[PBEsol ΔSCF on r2SCAN+rVV10 geometries] silanol-terminated SiO2 (α-cristobalite, (101) face) with 4.9 single ≡Si–OH sites per nm², surface O atom (bonded to Si, and to Mg of the adsorbate; 0.4 Å below the adsorbate-free surface's top heavy atom) beside the adsorbed product of the step Mg-O-H* + HfCl4 → Mg-O-HfCl3* + HCl (earlier: MgCp2 binds at O-H and loses Cp as CpH, then H2O replaces the grafted group's Cp with OH, releasing CpH), surface coverage 0.61 nm⁻² (remark: its lab check passed, but had no case like this; the product may have lower forms): O 1s BE (vs. E_vac of the adsorbate-free surface, one-point calibration to experiment) = 535.88 eV, oxygen 1s core-electron binding energy shift (ΔCEBE) from the same level in the substrate = -2.07 eV